Calculated properties

1. zirconium trialuminide (I4/mmm), interstitial hydrogen, Al3Zr-type structure: DFT (r2SCAN) (remark: not checked against measurements) formation energy above that of the most favorable H site, at the Al-rich extreme where the formation energy of a native defect falls to zero 0.10 eV, formation energy above that of the most favorable H site, at the Zr-rich extreme where the formation energy of a native defect falls to zero 0.00 eV, relative formation energy of H (most stable site = 0) at chemical potentials midway between the two limits 0.00 eV